4H-SiC [P63mc], Ge on C's site, 4H polytype, hexagonal (h) C site, neutral; HSE; smallest eigenvalue of the on-site force-constant matrix of Ge 27.4 eV/Å²; middle eigenvalue of the on-site force-constant matrix of Ge 28.2 eV/Å²; largest eigenvalue of the on-site force-constant matrix of Ge 28.2 eV/Å²